Simulation summary

| crystal | symmetry | theory | mean electron effective mass [m_e] |
|---|---|---|---|
| CaLaCuSeS2 | Cmcm | r2SCAN meta-GGA | 0.87 |
| K4Au2BiAs | Amm2 | r2SCAN+rVV10 | 0.35 |
| C6H12O6 | P2_1 | r2SCAN+rVV10 | 2.00 |
| CsLiSnS2 | C2/m | r2SCAN+rVV10 | 0.46 |
| Ho2 O14 S2 Te2 Zn1 | P-1 | r2SCAN meta-GGA | 2.70 |
| Cu3 Mo2 O9 | Pnma | r2SCAN meta-GGA | 27.00 |
| Ag1 Br4 Li1 Sn1 | Imma | r2SCAN+rVV10 | 0.55 |
| Ag2 F7 In1 Mg1 | Imma | r2SCAN meta-GGA | 0.53 |